First-principles data

amorphous In-Zn oxide (In:Zn = 5:1), O atom (bonded to 4 In; 3.42 Å from the defect) at an O vacancy holding one H (charge +1; as H on metal; the missing O was bonded to 3 In; nearest metals In at 2.0 Å, In at 2.3 Å, In at 2.3 Å, Zn at 3.0 Å and In at 3.4 Å) by HSE06 on r²SCAN geometries (remark: such values missed their lab check; a learned potential made the glass) -> quadrupole coupling C_Q of ¹⁷O 2.26 MHz
reaction Ru(CH2CHCHCH2)(PhEt)* → Ru(cyclo[C(CH2CH2)CHCHCHCHCH])(CH2CHCHCH2)* + H* on Ru(10-15) precovered with 5.9 CO per nm², 1.69 nm² cell, PhEt: ethylbenzene by harmonic transition-state theory on r²SCAN+rVV10//rev-vdW-DF2 (remark: the same calculation in rev-vdW-DF2 missed its lab check on clean surfaces' barriers; any barrier to entering the layer is left out; may be too fast, as any rise to the separated fragments isn't counted) -> log10 of the reaction probability per collision from the gas (300 °C, if the layer doesn't block it) 0.0
single Zr atom adsorbed on clean GaN(10-10) by GGA-PBEsol (remark: the same calculation in r2SCAN+rVV10 missed its lab check on barriers; the adatom is metastable, as it's lower once it enters or rearranges the surface; assumes that the spin changes freely along the path) -> hopping diffusion barrier in the easiest direction 1.703 eV, hopping diffusion barrier in the second easiest direction 3.895 eV
OZn, manganese-for-zinc substitution, charge 0, spin 5/2, about C3v symmetry, nucleus: Zn with 4 O at 1.97 to 1.98 Å, 3.23 Å from the atom with the most spin, mean of 9 alike by PBEsol on HSE06 geometries -> quadrupole coupling eQVzz/h of ⁶⁷Zn 1.86 MHz, net spin on the atom (in its Voronoi cell) 0.008 electrons
α-cristobalite SiO2(101) with 4.9 single silanols per nm², band of the bend of OH bonded to Hf and Si (one mode per cell) at the reacting site after the step O-HfCl3* + H2O2 → O-HfCl2(OOH)* + HCl (earlier: HfCl4 binds at O-H and loses Cl as HCl), 1.6 nm² cell by r²SCAN+rVV10 (remark: such values missed their lab check in r2SCAN+rVV10; the product may have lower forms) -> harmonic wavenumber 1185 cm-1, harmonic wavenumber with D in place of H 893 cm-1
bare TiN(100) surface, one impact of a neutral 35 eV Ar atom, impinging along the normal, 0.1 Å off the middle of the widest gap between top atoms, lateral distances 1.40 Å and 1.58 Å to two N atoms at the top, 0 K slab, when the force on the projectile peaks by RPBE on r²SCAN geometries (remark: not checked against measurements; one trajectory, not a mean) -> potential energy (relative to the slab at rest and the projectile far away) 17.42 eV
cleavage of the Si–O bond by HF in water for the SiF3-OSi(OH)3 cluster model of SiO2, A-type (associative) path, +1 explicit H2O, 1 M etchant by ωB97M-V/SMD//B3LYP-D4 (remark: this method missed its lab check; a structure keeps a stray imaginary mode) -> electronic energy of the second intermediate relative to the separated reactants (adduct) -27.7 kJ/mol
gas-phase dissociative ionization e⁻ + LaCl3(NMe3) → LaCl3 + NMe3⁺ + 2 e⁻ by B2GP-PLYP-D3(BJ)//ωB97X-D3(BJ) (remark: not checked against measurements) -> thermochemical threshold energy at 0 K 9.36 eV
clean Al(110) surface after addition of 13.3 Cl/nm², recoil ejection of AlCl from the surface, kick along the outward normal to the group fragment of 1 Al and 1 Cl as a whole with ligands that it shared with its neighbours, which has 6 Al-Al and 1 Cl-Al bonds to the surface and whose Al lies 5.69 Å below the highest atom, 0.90 nm² cell at 0 K, one trajectory after a recoil of 6.039 eV, the departing fragment being the kicked atoms with any ligands that hung on them, less any that have broken away by r²SCAN molecular dynamics (remark: may be off, as the trajectory didn't conserve energy well) -> force pulling the departing fragment back (at 13.57 fs) 2.49 eV/Å, force pulling the departing fragment back (at 27.28 fs) 3.37 eV/Å, force pulling the departing fragment back (at 44.15 fs) 2.78 eV/Å, force pulling the departing fragment back (at 63.77 fs) 1.44 eV/Å, force pulling the departing fragment back (at 97.7 fs) 0.87 eV/Å, force pulling the departing fragment back (at 140.55 fs) 0.78 eV/Å
non-crystalline Ga-Zn oxide of metal composition Ga:Zn = 2:1, O atom (bonded to 2 Ga and 1 Zn; 3.57 Å from the defect) at interstitial H (charge -1; as a hydroxyl; nearest metals Ga at 2.5 Å, Ga at 2.5 Å, Ga at 2.6 Å, Ga at 3.0 Å and Ga at 3.1 Å) by r²SCAN (remark: such values missed their lab check; a learned potential made the glass; metals trap two of the electrons; includes a lasting rearrangement of the glass) -> quadrupole coupling C_Q of ¹⁷O 5.41 MHz, field-gradient asymmetry η 0.31
amorphous In-Ga-Zn oxide (In:Ga:Zn = 1:1:4), Ga atom (bonded to 4 O; 3.16 Å from the defect) at an O vacancy holding one H (charge +1; as H on metal; the missing O was bonded to 1 In, 1 Ga and 2 Zn; nearest metals Ga at 1.8 Å, Zn at 2.0 Å, In at 2.5 Å, Zn at 2.6 Å and Ga at 3.2 Å) by r²SCAN (remark: not checked against measurements; a learned potential made the glass; without the cell's charged background, about 0.2 eV higher per unit of positive charge; with the core hole its sign may differ) -> initial-state Ga 1s binding-energy shift (relative to its element's mean in the defect-free film) -0.22 eV, initial-state Ga 1s binding-energy shift (relative to the same atom without the defect) 0.10 eV
HfSiO4 (I41/amd), F on O's site next to N on O's site, in its lowest form at each charge by r²SCAN (remark: the supercell may bias an open shell's anisotropy; not checked against measurements) -> lowest principal value of the elastic dipole (positive if it expands the crystal) (charge +1, Fermi level at the valence band top) -0.3 eV, middle principal value of the elastic dipole (positive if it expands the crystal) (charge +1, Fermi level at the valence band top) 5.6 eV, highest principal value of the elastic dipole (positive if it expands the crystal) (charge +1, Fermi level at the valence band top) 10.7 eV